Q: What does r2SCAN+rVV10 give for TiC(001) (rock salt type) covered by Sn(100)?
A: The work of separation is 1.56 J/m2, the work of adhesion (lesser of the work of separation and twice the metal surface energy) is 1.19 J/m2, the θ_c is 0 deg and the equilibrium interface separation d_eq is 2.32 Å.

Q: What does r2SCAN+rVV10 give for Pm-3m VRh3(110) on Pnma Ca3SiO(001) (remark: this method failed a lab check: work of separation)?
A: The work of separation is 2.58 J/m2.

Task: estimate the r2SCAN+rVV10 result for a Rb2HgO2(110) [I4/mmm]/SiGe(110) [F-43m] junction, fit 2.
Answer: work of separation 1.44 J/m2, shortest nearest-neighbor distance across the interface 1.59 Å and interfacial dipole shift -2.18 eV

Q: What does r2SCAN+rVV10 give for an AlInN2(010) [Pmc21] [wurtzite (10-10)]/TlF(100) [Pbcm] junction?
A: The work of separation is 0.569 J/m2, the shortest nearest-neighbor distance across the interface is 2.77 Å and the interfacial dipole shift is 0.733 eV.

Task: estimate the r2SCAN+rVV10 result for a Na(100) [Im-3m]/MnIr(110) [P4/mmm] junction.
Answer: work of separation 1.50 J/m2, shortest nearest-neighbor distance across the interface 2.89 Å and junction contact potential -2.23 eV

Q: What does r2SCAN+rVV10 give for C2/c Ta6S(100) on Fm-3m Cu(110), fit 4?
A: The work of separation is 3.42 J/m2, the shortest nearest-neighbor distance across the interface is 2.33 Å and the junction contact potential is -0.677 eV.

Q: What does r2SCAN+rVV10 give for a Pt(100) [Fm-3m]/WB(001) [I41/amd] junction?
A: The work of separation is 4.90 J/m2, the shortest nearest-neighbor distance across the interface is 2.07 Å and the junction contact potential is 1.18 eV.

Q: What does r2SCAN+rVV10 give for a Pt(110) [Fm-3m]/NaErS2(0001) [R-3m] junction, fit 3 (remark: this method failed a lab check: work of separation)?
A: The work of separation is 0.926 J/m2.